DFT results

Compound  Symmetry  Functional  Result
Ag₂PbPuBr₈  P1̄  r²SCAN+rVV10  effective density of valence states at 300 K 1.8e+20 per cm³; distance to the next valence band of its spin 0.17 eV; distance to the valence top of the other spin 0.01 eV
Rb₂KUCl₈  P2/m  r²SCAN+U  effective density of valence states at 300 K 8e+20 per cm³; distance to the next valence band of its spin 0.07 eV; distance to the valence top of the other spin 0.01 eV
Li4Mn3O7  P-1  r²SCAN+U  effective density of valence states at 300 K 7.4e+20 per cm³; distance to the next valence band of its spin 0.00 eV; distance to the valence top of the other spin 0.00 eV
CoGaCrO4  P4122  r²SCAN+U  effective density of valence states at 300 K 5.1e+20 per cm³; distance to the next valence band of its spin 0.00 eV; distance to the valence top of the other spin 0.77 eV
K₂Cr₂UTe₆  C2/m  r²SCAN+rVV10  effective density of valence states at 300 K 7.7e+19 per cm³; distance to the next valence band of its spin 0.13 eV; distance to the valence top of the other spin 0.09 eV
CrSnF4  I41md  r²SCAN+U  effective density of valence states at 300 K 1.5e+21 per cm³; distance to the next valence band of its spin 0.00 eV; distance to the valence top of the other spin 1.83 eV
Cs₃Sr(AsO₄)₂  C2/m  r²SCAN  effective density of valence states at 300 K 3.6e+20 per cm³; distance to the next valence band of its spin 0.00 eV; distance to the valence top of the other spin 0.12 eV
CaMnFeF₆  P4₂nm  r²SCAN+U  effective density of valence states at 300 K 7.2e+20 per cm³; distance to the next valence band of its spin 0.00 eV; distance to the valence top of the other spin 2.05 eV
Na₃BeO₃  P2₁/c  r²SCAN  effective density of valence states at 300 K 1.2e+21 per cm³; distance to the next valence band of its spin 0.00 eV; distance to the valence top of the other spin 0.21 eV
AmBrCl  Pnma  r²SCAN+rVV10  effective density of valence states at 300 K 1.6e+21 per cm³; distance to the next valence band of its spin 0.00 eV
K₂Cu₃P₄O₁₂F₄  P2₁/c  r²SCAN  effective density of valence states at 300 K 5.6e+20 per cm³; distance to the next valence band of its spin 0.00 eV; distance to the valence top of the other spin 0.45 eV
NaAg(CO₃)₂  R3̄  r²SCAN  effective density of valence states at 300 K 7.4e+20 per cm³; distance to the next valence band of its spin 0.14 eV; distance to the valence top of the other spin 0.14 eV
Na₂NbI₆  R3̄  r²SCAN+rVV10  effective density of valence states at 300 K 6.8e+19 per cm³; distance to the next valence band of its spin 0.96 eV; distance to the valence top of the other spin 0.86 eV
manganese uranate  Imma  r²SCAN+U  effective density of valence states at 300 K 6e+19 per cm³; distance to the next valence band of its spin 0.31 eV; distance to the valence top of the other spin 1.47 eV
SrBi₁₅Ti₁₂O₄₈  P1  r²SCAN  effective density of valence states at 300 K 9.4e+19 per cm³; distance to the next valence band of its spin 0.03 eV; distance to the valence top of the other spin 0.03 eV
Tb7FeI12  R-3  r²SCAN+rVV10  effective density of valence states at 300 K 7.8e+19 per cm³; distance to the next valence band of its spin 0.06 eV; distance to the valence top of the other spin 0.15 eV
AgPuH₂Br₈  P1̄  r²SCAN+rVV10  effective density of valence states at 300 K 1.3e+20 per cm³; distance to the next valence band of its spin 0.08 eV; distance to the valence top of the other spin 0.06 eV
RbNpSeS  R3m  r²SCAN+rVV10  effective density of valence states at 300 K 7.1e+19 per cm³; distance to the next valence band of its spin 0.04 eV; distance to the valence top of the other spin 1.93 eV
Na₅GdMo₄O₁₆  I4₁/a  r²SCAN  effective density of valence states at 300 K 8.6e+20 per cm³; distance to the next valence band of its spin 0.00 eV; distance to the valence top of the other spin 0.02 eV
HgNpSnBr6  P312  r²SCAN+rVV10  effective density of valence states at 300 K 1.5e+19 per cm³; distance to the next valence band of its spin 1.21 eV; distance to the valence top of the other spin 0.21 eV
Rb₆Mn₃Cl₁₄  P3  r²SCAN+U+rVV10  effective density of valence states at 300 K 2.1e+20 per cm³; distance to the next valence band of its spin 0.00 eV; distance to the valence top of the other spin 0.96 eV
CsNaNbCl6  P-31c  r²SCAN+rVV10  effective density of valence states at 300 K 2.2e+20 per cm³; distance to the next valence band of its spin 0.00 eV; distance to the valence top of the other spin 2.58 eV
CaSn₂F₁₁  Ibam  r²SCAN  effective density of valence states at 300 K 2.5e+20 per cm³; distance to the next valence band of its spin 0.03 eV; distance to the valence top of the other spin 0.00 eV
MnWF₆  R3̄  r²SCAN+U  effective density of valence states at 300 K 7e+20 per cm³; distance to the next valence band of its spin 0.00 eV; distance to the valence top of the other spin 0.77 eV
Rb₅OsO₆  C2/m  r²SCAN  effective density of valence states at 300 K 8.6e+20 per cm³; distance to the next valence band of its spin 1.68 eV; distance to the valence top of the other spin 1.45 eV
CdMnH₂Cl₈  C2/m  r²SCAN+U+rVV10  effective density of valence states at 300 K 5.1e+20 per cm³; distance to the next valence band of its spin 0.01 eV; distance to the valence top of the other spin 0.03 eV
CaAg₂US₄  Cm  r²SCAN  effective density of valence states at 300 K 2.5e+20 per cm³; distance to the next valence band of its spin 0.07 eV; distance to the valence top of the other spin 0.24 eV
Tl2NbBr6  P21/c  r²SCAN+rVV10  effective density of valence states at 300 K 1.1e+20 per cm³; distance to the next valence band of its spin 0.00 eV; distance to the valence top of the other spin 1.56 eV
MgVSiO₅  Cc  r²SCAN+U  effective density of valence states at 300 K 2.3e+20 per cm³; distance to the next valence band of its spin 0.01 eV; distance to the valence top of the other spin 1.40 eV
MgV₄S₈  P1̄  r²SCAN  effective density of valence states at 300 K 2.2e+19 per cm³; distance to the next valence band of its spin 0.35 eV; distance to the valence top of the other spin 0.34 eV
Na₃Cr₂SbTe₆  C2/m  r²SCAN+rVV10  effective density of valence states at 300 K 2.8e+19 per cm³; distance to the next valence band of its spin 0.47 eV; distance to the valence top of the other spin 0.31 eV
Mg(VO)₄(PO₄)₄  P1  r²SCAN+U  effective density of valence states at 300 K 4.2e+20 per cm³; distance to the next valence band of its spin 0.58 eV; distance to the valence top of the other spin 1.61 eV